Compound & Space group & System & Method & Remark & Result \\
\hline
Zr3MgN & Pmmm & neutral Va_{Zr} defect (site 2 of 2), 30-atom cell, from the pure elements & PET-MAD-S 1.6 (machine-learned potential) & - & E_f 2.92 eV \\
Pb4SnSe5 & R-3m & Sb substituting for Sn, 1 in 4 & r²SCAN & doubtful & cell parameter along the c axis 53.10 Å \\
Pb5Se4Te & Immm & - & PBEsol & - & softest optical mode frequency at q = 0 (negative if unstable) 21.07 1/cm \\
KGaPo2 & I4/mcm & - & HSE06 & - & calculated band-gap energy 0.97 eV \\
(100) CoZrBC surface & P4/nmm & 5.0 Å film & r²SCAN & - & nearest-neighbor distance averaged over all atoms 1.810 Å; slab thickness between the outermost nuclei 3.391 Å; min. internuclear distance 1.486 Å \\
(110) ordered Ta0.625Nb0.375 surface & P4/mmm & 9.3 Å film & r²SCAN & - & calculated band-gap energy 0.00 eV \\
ordered K0.5Na0.5GeAs & - & thin (11-20)-oriented layer, about 8 Å thick, with In for the outermost Na & LDA & - & electron affinity 2.83 eV \\
Ag2CdGeTe3S & P1 & - & r²SCAN+D3(BJ) & doubtful: it includes the strain energy of another functional's geometry & ΔE_mix vs. I-4 Ag2CdGeTe4 and I-4 Ag2CdGeS4 15.88 meV atom⁻¹ \\
ordered Mg0.5Cd0.5S & P3m1 & Mn_{Cd} defect (site 2 of 3), 1 in 9 & LDA & - & total spin magnetic moment of the cell 5 μB; maximum local spin moment 4.621 μB \\
GaPdSc & Pnma & - & MACE-MPA-0 (machine-learned potential) & - & volume 17.6 Å³ per atom \\
HgCu2GeTeS3 & Cm & - & HSE12 & - & 50th-percentile optical transition energy 4.861 eV \\
Ga5P3Se3 & Pm & I_{Se} defect (3-fold site), 1 in 9 & PET-OMAD-S (machine-learned potential) & - & substitution energy E_sub 0.71 eV \\